First-principles data

We ran r2SCAN+rVV10//rev-vdW-DF2 on RhF6* + Zn* → RhF5* + ZnF* on Rh(111) (remark: this method puts whole depositions too far uphill; the energy of spin polarization is rev-vdW-DF2's; the slab's lower magnetic state isn't used) and found that its reaction energy (each species adsorbed separately) is -2.17 eV. We ran r2SCAN+rVV10//rev-vdW-DF2 on the Langmuir–Hinshelwood step AlH3* + Ti(N(CH3)2)2Cl2* → AlH3Cl* + Ti(N(CH3)2)2Cl* on the Al-terminated Al3Ti(110) facet (remark: this method puts whole depositions too far uphill) and found that its reaction energy (each species adsorbed separately) is -0.04 eV. When the dissociation of adsorbed CH3C(CH2)CH3 into adsorbed CH3C(CH2)CH2 and H on Mo/N-terminated β-Mo2N(001) is calculated with rev-vdW-DF2 (remark: not checked against measurements), the reaction energy (each species adsorbed separately) is -0.39 eV. We ran rev-vdW-DF2 on the bond scission of adsorbed CH3NHC that gives CH3NC* and H* on iridium (111) (remark: not checked against measurements) and found that its reaction energy (each species adsorbed separately) is 0.41 eV. When the reaction SnCl4 → SnCl3* + Cl* (opening one of the surface's Si-Si bonds) on Si(100)-(2×1), with one H on each dimer atom (1.18 nm² cell) is calculated with rev-vdW-DF2//r2SCAN+rVV10 (remark: not checked against measurements; other bonds change too), the reaction energy (from the separated reactants to the adsorbed products) is -0.96 eV. When the elementary step AlH2Br* + * → AlH2* + Br* on Al3Ta(110) with Al termination is calculated with rev-vdW-DF2 (remark: this method puts whole depositions too far uphill), the reaction energy (each species adsorbed separately) is 0.48 eV. When the reaction Ti(N(CH3)2)(NH2)* → Ti(N(CH3)2)(NH)* + H* on N/Ti-terminated TiN(100) is calculated with rev-vdW-DF2 (remark: this method puts whole depositions too far uphill), the reaction energy (each species adsorbed separately) is 0.71 eV. We ran HSE06-D3(BJ)//r2SCAN+rVV10 on the reaction O-Hf(C5H5)(NMe2)2* + H2O → O-Hf(C5H5)(NMe2)(OH)* + HNMe2 (co-reactant's ligand exchange; following O-H* + HfCp(NMe2)3 → O-Hf(C5H5)(NMe2)2* + HNMe2; the grafted Hf is bonded to one O and one OH of the surface) on hydroxylated (0001) surface of hexagonal La2O3 with 10.0 OH groups per nm² (surface supercell of 1.20 nm²) (remark: not checked against measurements; other bonds change too) and found that its reaction energy (from the separated reactants to the separated products) is -1.26 eV. When the reaction Ru(Me-amd)2(CO)2* + O* → Ru(Me-amd)(CO)2* + CH3NC(CH3)(O)NCH3* on Ru(10-11) (Me-amd: N,N'-dimethylacetamidinate) is calculated with r2SCAN+rVV10//rev-vdW-DF2 (remark: this method puts whole depositions too far uphill), the reaction energy (each species adsorbed separately) is -0.04 eV. When the ligand transfer F* + Hhfac → hfac* + HF, which hands hfac to a top Zn atom (originally bonded to 5 F) on ZnF2(110) (cell area 1.65 nm²) is calculated with r2SCAN+rVV10 (remark: not checked against measurements; the product has a lower form), the reaction energy (from the separated reactants to the separated products) is -0.15 eV. When surface decomposition of CH3CH2C* to CH3CHC* + H* on the Al termination of θ-CuAl2(001) is calculated with r2SCAN+rVV10//rev-vdW-DF2 (remark: not checked against measurements), the reaction energy (each species adsorbed separately) is 0.65 eV. We ran optB88-vdW//r2SCAN+rVV10 on the reaction SiMe3(NMe2) → C5H14NSi* + H* (by C-H scission, on the surface's metal atoms; SiMe3(NMe2) = (dimethylamino)trimethylsilane) on Mo(110) + (2×1)-O(3-fold hollow) at θ = 1/2 (supercell area of 1.12 nm²) (remark: not checked against measurements) and found that its reaction energy (from the separated reactants to the adsorbed products, with the surface annealed) is -0.61 eV. We ran rev-vdW-DF2 on r2SCAN+rVV10 geometries on the reaction P-O + HF → P-F + H-O of one molecule with one P-O bond in phosphosilicate glass with one P to eight Si (modelled as Si32P4O74) (at one 1.58 Å bond picked for a low transition state, with the attacked P bonded to 4 O, and the leaving O to 1 P and 1 Si at an angle of 137° to the bond) (remark: the same calculation in r2SCAN+rVV10 missed its lab check on reaction energies; the glass is a bond-switching model) and found that its reaction energy (from the free gas and the empty glass, negative if favourable) is -0.53 eV. We ran rev-vdW-DF2 on the dissociation step *CHCHO → *HCO + *CH on the (111) facet of Pt (remark: not checked against measurements) and found that its reaction energy (each species adsorbed separately) is -0.52 eV. We ran HSE06-D3(BJ)//r2SCAN+rVV10 on the reaction PH3 → PH2* + H* (with the H going to the surface's O, opening one of the surface's Si-O bonds) on methylated amorphous SiO2 (a model of SiOCH), with 2.8 Si-CH3 and 1.4 OH per nm² (1.45 nm² cell) (remark: not checked against measurements; one patch of a glass that a learned potential made; the slab may have a lower form) and found that its reaction energy (from the separated reactants to the adsorbed products) is 1.26 eV. When the reaction Cl* + H* → HCl(g) (recombinative desorption) at neighbouring atoms of two dimers in one row (Si-Cl and Si-H) on Si(001)-(2×1) with spectator H adatoms and a single Ga atom in the closest equivalent top-layer site without a direct bond to the reaction site (no Ga–H bond, A = 2.36 nm²) is calculated with RPBE//r2SCAN+rVV10 (remark: not checked against measurements), the reaction energy (to the separated products) is 2.75 eV.